First-principles data

Task: estimate the SevenNet-l3i5+D3(BJ) (machine-learned potential) result for Ba3B2As4 (space group P2_12_12_1) (+1% equibiaxial strain in (010)).
Answer: total energy per atom referenced to zero strain 0.801 meV/atom and average in-plane stress (tensile positive) 0.384 GPa

Q: What does PET-OMat-S+D3(BJ) (machine-learned potential) give for Si2GeN4 (space group P2_1/m) (strained +2.4% in shear between [100] and [010])?
A: The total energy per atom referenced to zero strain is 1.580 meV/atom and the τ is 1.895 GPa.

Q: What does PET-OMAD-S (machine-learned potential) give for TiHfSi (space group P6_3/mmc) (-1.2% equibiaxial strain in (0001))?
A: The total energy per atom referenced to zero strain is 4.795 meV/atom and the average in-plane stress (tensile positive) is -4.009 GPa.

Task: estimate the DFT-PBEsol result for InGa2As2Sb (space group Imm2) (+1% biaxial strain in the (001) plane).
Answer: total energy per atom referenced to zero strain 1.394 meV/atom and average in-plane stress (tensile positive) 0.842 GPa

Task: estimate the DFT-PBE result for Ruddlesden-Popper distrontium stannate (space group I4/mmm) (-0.75% equibiaxial strain in (001)).
Answer: total energy per atom referenced to zero strain 1.202 meV/atom and average in-plane stress (tensile positive) -1.557 GPa

Task: estimate the GFN1-xTB (tight binding) result for Bi3SbTe6 (space group Pm) (+1.5% equibiaxial strain in (001)).
Answer: total energy per atom referenced to zero strain 2.497 meV/atom and average in-plane stress (tensile positive) 0.875 GPa

Task: estimate the DFT-PBE result for PbSnCl4 (space group R-3m) (-1.2% biaxial strain in the (11-20) plane).
Answer: total energy per atom referenced to zero strain 1.250 meV/atom and average in-plane stress (tensile positive) -0.585 GPa

Task: estimate the PET-OMat-S+D3(BJ) (machine-learned potential) result for As2Se3 (space group C2/m) (+2% biaxial strain in the (100) plane, other dimensions held).
Answer: total energy per atom referenced to zero strain 5.669 meV/atom and average in-plane stress (tensile positive) 1.851 GPa